DFT results

Co(acac)2 adsorbed on Si-terminated CoSi2(111) precovered with 2.7 acac per nm², 1.49 nm² cell, acac: acetylacetonate / RPBE//rev-vdW-DF2 (remark: the same calculation in rev-vdW-DF2 missed its lab check on clean surfaces; an adsorbed state may be short-lived; the search may have missed a lower arrangement of the layer; it binds differently on the clean surface) / change in E_ads with respect to the pristine surface (positive = less strongly bound) -0.44 eV
wurtzite AlN in P63mc, Sr on Al's site, charge +1, spin 1, about Cs symmetry, nucleus: Al with 4 N at 1.85 to 1.90 Å, 1.9 Å from the atom with the most spin, mean of 4 alike / hybrid DFT (HSE06) (remark: the isotropic part lacks core polarization) / a_iso(²⁷Al) -13.2 MHz / ²⁷Al dipolar hyperfine coupling b (A_∥ = a_iso + 2b) 0.39 MHz
Ti migration along a Σ3 [1-10](112) symmetric tilt boundary of bcc-Mo / RPBE (remark: the same calculation in r2SCAN missed its lab check) / Arrhenius activation energy for diffusion along [1-10], including any point-defect formation term 3.76 eV / Arrhenius activation energy for diffusion along [11-1], including any point-defect formation term 3.63 eV / activation energy in the easiest direction minus the bulk value -0.46 eV / minimum Q_gb plus segregation energy, relative to lattice diffusion -0.35 eV
F⁻ attack on a WO₂(OH)-OWO₂OH cluster representing WO₃ with W–O bond rupture in aqueous medium, plus 4 explicit H2O, etchant conc. 1 M, route beginning with attachment of the incoming group to the metal / ωB97M-V/SMD//B3LYP-D4 (remark: this method missed its lab check; the change with temperature is unreliable; the metal has fewer neighbors than in many solids, so may react far more easily than its film; the metal may hold too few waters; ωB97M-V's barriers on metals are below measured ones; forms with a further bridge, which can be much lower, were left out) / free energy of activation ΔG_act (80 °C, max. rise from reactants or any prior minimum) 42.2 kJ/mol / base-10 logarithm of the per-bond Eyring rate in s⁻¹ at 80 °C and an etchant concentration of 1 mol L⁻¹ 6.6